According to PBEsol, the (0001) surface of Ba3MnN3 (space group P63/m) (5.4 Å film) has a net magnetic moment μ of 0.14 Bohr magnetons per atom. According to r2SCAN, a (10-11) slab of Fe3 Ga2 (space group No. 166) (12.5 Å film) has a net magnetic moment μ of 1.42 Bohr magnetons per atom. According to PBEsol, MnCo2Ni (space group P4/mmm) has a net magnetic moment μ of 0.91 Bohr magnetons per atom. According to HSE06, a (110) slab of Fe1 Pd8 (space group No. 139) (11.6 Å film) has a net magnetic moment μ of 0.73 Bohr magnetons per atom. At the HISS level, Cr2MnZnF8 (space group C2/m) (remark: not the ground state) shows a net magnetic moment μ of 1.08 Bohr magnetons per atom. According to PBEsol, O4 Ti1 V1 (space group No. 51) has a net magnetic moment μ of 0.16 Bohr magnetons per atom. According to PBEsol, a slab model of the (001) surface of yttrium monosulfide (about 11 Å thick, with Mn for the outermost Y) has a net magnetic moment μ of 1.08 Bohr magnetons per atom. At the PBEsol level, L12 CrCo3 (space group No. 221) (remark: doubtful) shows a net magnetic moment μ of 0.08 Bohr magnetons per atom. At the PBEsol level, a (10-10) slab of Ga2 Mn2 Sn1 (space group No. 164) (11.3 Å film) shows a net magnetic moment μ of 0.99 Bohr magnetons per atom. At the PBEsol level, a slab model of the (0001) surface of cobalt (about 10 Å thick, with Ir for the outermost Co) shows a net magnetic moment μ of 1.06 Bohr magnetons per atom. According to PBE0, cobalt tellurite (space group No. 62) (remark: not the ground state) has a net magnetic moment μ of 0.60 Bohr magnetons per atom. At the PBEsol level, Al2 Mn1 Ti1 (space group No. 123) shows a net magnetic moment μ of 0.60 Bohr magnetons per atom. According to HSEsol, As2 Cd2 Co1 O8 (space group No. 2) has a net magnetic moment μ of 0.23 Bohr magnetons per atom. According to HSE06, the (001) surface of CrPd3Au (space group C2/c) (9.0 Å film) (remark: not the ground state) has a net magnetic moment μ of 0.82 Bohr magnetons per atom. According to r2SCAN, the (0001) surface of Ni3In (space group P63/mmc) (4.2 Å film) has a net magnetic moment μ of 0.37 Bohr magnetons per atom. At the HSE06 level, Fe1 Nb3 Ta2 (space group No. 8) shows a net magnetic moment μ of 0.15 Bohr magnetons per atom. At the r2SCAN level, Cu4 La1 O8 Y1 (space group No. 82) shows a net magnetic moment μ of 0.14 Bohr magnetons per atom. According to r2SCAN, Cd4 Gd3 La1 Pd8 (space group No. 221) has a net magnetic moment μ of 1.37 Bohr magnetons per atom. According to HSE06, Mn4Co3Ni (space group P4/mmm) has a net magnetic moment μ of 2.48 Bohr magnetons per atom. According to HSE12s, a (010) slab of Fe3 Ni1 Pt2 (space group No. 12) (7.9 Å film) has a net magnetic moment μ of 2.00 Bohr magnetons per atom. According to HSE06, Co3 Fe1 Ni6 Pt4 (space group No. 6) has a net magnetic moment μ of 1.09 Bohr magnetons per atom. At the PBEsol level, the (101) surface of CaCoF4 (space group I41/a) (9.4 Å film) shows a net magnetic moment μ of 0.50 Bohr magnetons per atom. At the PBEsol level, the (010) surface of IrF4 (space group Fdd2) (9.5 Å film) shows a net magnetic moment μ of 0.40 Bohr magnetons per atom. According to r2SCAN, the (110) surface of Rh2CoAl (space group Fm-3m) (4.2 Å film) has a net magnetic moment μ of 0.80 Bohr magnetons per atom.